First-principles data

cubic IrGdH6 (space group F-43m) by r²SCAN → V/N 10 Å^3/atom
rhombohedral RhNaCs2F6 (space group R-3m) by r2SCAN+rVV10 → position of the strongest Raman peak 517 1/cm, absolute Raman efficiency of the dominant line at wavenumbers greater than 50 cm⁻¹ 34.1 10⁻⁹ per cm and steradian, total Raman dS/dΩ (non-LO modes with ω > 50 cm⁻¹) 154.4 10⁻⁹ per cm and steradian, integrated intensity of the strongest Raman peak relative to the total above 50 cm⁻¹ (LO modes excluded) 22 %, ω_max(Γ) without LO-TO splitting 552 1/cm
trigonal Al3Ga2Pt3Si (space group P3m1) by r²SCAN → formation energy from the elements -0.8 eV per atom
tetragonal Ir4K2BP3 (space group P4mm) by PBEsol → ρ_calc 8.28 g/cc, total DOS at the Fermi energy 0.52 per eV per atom